DFT results

Calculations on the complex formed by W replacing Hf and C replacing O in monoclinic HfO$_2$ (P2$_1$/c) (charge -1, spin 1/2, on the O site with 4 Hf at a mean 2.20 Å, about C1 symmetry, nucleus: W with 1 C at 1.85 Å and 6 O at 2.00 to 2.71 Å, part of the defect and with the most spin) with PBEsol on HSE06 geometries (remark: transition-metal guests' couplings missed their lab check; the orbital term is left out, and may be large; the isotropic part lacks core polarization) yield an axial part b of the tungsten-183 hyperfine interaction (A∥ = a$_{iso}$ + 2b) of -31.9 MHz. With rev-vdW-DF2//r²SCAN+rVV10, we obtain for the reaction N-Zr(C5H5)(NH2)2* + NH3 → N-Zr(NH2)3* + CpH (co-reactant's ligand exchange; following N-H* + ZrCp(NMe2)3 → N-Zr(C5H5)(NMe2)2* + HNMe2 and then N-Zr(C5H5)(NMe2)2* + NH3 → N-Zr(C5H5)(NH2)(NMe2)* + HNMe2 and then N-Zr(C5H5)(NH2)(NMe2)* + NH3 → N-Zr(C5H5)(NH2)2* + HNMe2; the grafted Zr is bonded to one NH of the surface) on NH$_2$/NH-terminated β-Si$_3$N$_4$(0001) (6.0 and 6.0 nm⁻², respectively) (1.50 nm² cell) (remark: r2SCAN+rVV10 missed its lab check on barriers; a higher saddle may lie on the way) a forward barrier from the adsorbed state of 1.94 eV, a relative energy of the TS (separated reactants = 0) of 1.28 eV and a reverse barrier from the adsorbed products of 0.46 eV. With r²SCAN on HSE06 geometries, we obtain for an oxygen divacancy in ZrSiO$_4$ (I4$_1$/amd) (charge -3, spin 1/2, about C1 symmetry, nucleus: O with 1 Si at 1.61 Å and 2 Zr at 2.18 to 2.42 Å, 3.73 Å from the atom with the most spin) (remark: in a test radical the isotropic part was over 25% off the all-electron value) an a$_{iso}$(¹⁷O) of -6.66 MHz and an anisotropic part b of the ¹⁷O hyperfine interaction (A∥ = a$_{iso}$ + 2b) of -1.17 MHz. Calculations on a Zn atom (neighbours O at 1.92, 2.09 and 2.15 Å; H at 1.62 Å; nearest metal Ga at 2.85 Å; 1.62 Å from the defect) at an O vacancy holding one H (charge -1; as H on metal; the missing O was bonded to 3 In and 1 Zn; nearest metals In at 2.1 Å, Zn at 2.3 Å, In at 2.4 Å, In at 2.4 Å and In at 3.1 Å) in amorphous oxide with a metal composition of In:Ga:Zn = 1:3:6 with HSE06 ΔSCF on r²SCAN geometries (remark: not checked against measurements; a learned potential made the glass; it may ionize in a larger cell; metals trap two of the electrons, and in HSE06 such forms are almost never as stable as charge +1; without the cell's charged background, about 0.2 eV higher per unit of positive charge) yield a Zn 2p chemical shift in binding energy, referenced to the average of all Zn sites in the defect-free film of 0.30 eV. With RPBE//r²SCAN+rVV10, we obtain for the reaction Ni(HCOO)2* → Ni vacancy + Ni(HCOO)2(g) at a top Ni atom (originally bonded to 5 F) on NiF2(110) (1.20 nm² cell) (remark: not checked against measurements; another spin state is close in energy) a desorption energy (E$_{des}$) of the etch product of 2.37 eV. Calculations on beryllium volume diffusion in crystalline fcc rhodium with RPBE (remark: the same calculation in r2SCAN missed its lab check) yield a ΔE$_{sub}$ of Be relative to the most stable Be state there of 0.00 eV, an energy difference between the substitutional Be–vacancy pair on Rh sites and the most stable state of Be there of 1.68 eV and a ΔE of the Be interstitial or interstitialcy vs. the most stable Be configuration there of 1.21 eV. Calculations on the complex formed by Zr replacing Al and Cl replacing O in corundum (Al$_2$O$_3$) (charge +1, spin 1/2, about C1 symmetry, nucleus: Al with 6 O at 1.84 to 2.00 Å, 3.46 Å from the atom with the most spin) with DD-PBE0 on HSE06 geometries yield a quadrupole coupling constant C$_Q$(²⁷Al) of -4.86 MHz and a N↑ − N↓ in the atom's Voronoi cell of 0.005 electrons. With DFT-HSE06, we obtain for an O vacancy near the interface of HfO2/SiO2 on Si(001) (0.8 Å into the amorphous SiO2 from interface 3, the second interface of SiO2 with HfO2, at a site bonded to 2 Hf + 1 Si, Fermi level at the VBM of Si, against O2 molecules) (remark: one site in one model; the defect moves or rebonds away from this site; not converged with the cell's size; not checked against measurements) a ΔH$_f$ (q = 0) of 5.20 eV.